First-principles data

Calculations on Mg2Ni6BC (Fm-3m) with DFT-r2SCAN yield a Ni atomic magnetic moment μ(Ni) of 0.19 μ_B and a C atomic magnetic moment μ(C) of 0.04 μ_B.
Calculations on Ni2PdPt5 (P1) with DFT-r2SCAN yield a Pd atomic magnetic moment μ(Pd) of 0.24 μ_B.
Calculations on V3Rh2Ir3 (Immm) with DFT-r2SCAN yield a Rh atomic magnetic moment μ(Rh) of -0.04 μ_B.
Calculations on MoNi12In3 (P4/mmm) with DFT-r2SCAN yield a Mo atomic magnetic moment μ(Mo) of -0.04 μ_B.
With DFT-r2SCAN, we obtain for Li2MnScSe4 (P2/m) a Mn atomic magnetic moment μ(Mn) of 3.99 μ_B.
Calculations on Ba3Mg (P4/mmm) with DFT-r2SCAN yield a Mg atomic magnetic moment μ(Mg) of 0.13 μ_B.
With DFT-r2SCAN, we obtain for NbCrGe (P-62m) a Nb atomic magnetic moment μ(Nb) of -0.41 μ_B and a Cr atomic magnetic moment μ(Cr) of 2.68 μ_B.
With r²SCAN+rVV10, we obtain for ReOBr4 (I4/m) a Re atomic magnetic moment μ(Re) of 0.38 μ_B and a Br atomic magnetic moment μ(Br) of 0.04 μ_B.
Calculations on KNa2TiF6 (P1) with r²SCAN+U yield a Ti atomic magnetic moment μ(Ti) of 0.72 μ_B.
Calculations on Rb2TlPuSe4 (P2/m) with r²SCAN+rVV10 yield a Tl atomic magnetic moment μ(Tl) of 0.05 μ_B and a Pu atomic magnetic moment μ(Pu) of 4.52 μ_B.
Calculations on Na3Pb2NpSe6 (C2/m) with r²SCAN+rVV10 yield a Np atomic magnetic moment μ(Np) of 2.97 μ_B.
Calculations on MoP3O9 (Cc) with r²SCAN+U yield a Mo atomic magnetic moment μ(Mo) of 1.78 μ_B.
Calculations on Na3IrCl7 (Cm) with r²SCAN+rVV10 yield an Ir atomic magnetic moment μ(Ir) of 0.54 μ_B.
Calculations on Ag6RhF12 (R-3) with DFT-r2SCAN yield an Ag atomic magnetic moment μ(Ag) of 0.27 μ_B and a Rh atomic magnetic moment μ(Rh) of 0.27 μ_B.
With r²SCAN+U, we obtain for CaMg2VF8 (Cmmm) a V atomic magnetic moment μ(V) of 2.28 μ_B.
With DFT-r2SCAN, we obtain for La4Co2Ag5 (P2/m) a Co atomic magnetic moment μ(Co) of 1.29 μ_B.
With DFT-r2SCAN, we obtain for Rb3Re2O8 (R-3m) a Re atomic magnetic moment μ(Re) of 0.17 μ_B.
With r²SCAN+U, we obtain for Ba2NpCmO6 (C2/m) a Np atomic magnetic moment μ(Np) of 1.92 μ_B and a magnetic moment per Cm site of 6.31 μ_B.
With DFT-r2SCAN, we obtain for KO2 (Immm) an O atomic magnetic moment μ(O) of 0.32 μ_B.
Calculations on Fe2Pd8Al (C2/m) with DFT-r2SCAN yield a Fe atomic magnetic moment μ(Fe) of 3.48 μ_B.
Calculations on Y3Rh (Pnma) with DFT-r2SCAN yield a Rh atomic magnetic moment μ(Rh) of 0.05 μ_B.
Calculations on TlCrGeS3 (P21/m) with DFT-r2SCAN yield a Cr atomic magnetic moment μ(Cr) of 2.77 μ_B.
With r²SCAN+rVV10, we obtain for Rb4Sc3USe8 (R-3m) a Sc atomic magnetic moment μ(Sc) of 0.06 μ_B and a U atomic magnetic moment μ(U) of 2.49 μ_B.
With r²SCAN+U, we obtain for Ca2NiFeO6 (C2/m) a Ni atomic magnetic moment μ(Ni) of 0.98 μ_B and a Fe atomic magnetic moment μ(Fe) of 3.20 μ_B.